Calculated properties

A Zn atom (bonded to 4 O at 1.96 to 2.06 Å) in amorphous InGaZnO4 (a-InGaZnO4) (defect-free, melt-quenched sample 6) was studied in LAK on r²SCAN geometries (remark: such values missed their lab check; a learned potential made the glass), where its nuclear quadrupole coupling constant C_Q of ⁶⁷Zn equals -14.9 MHz.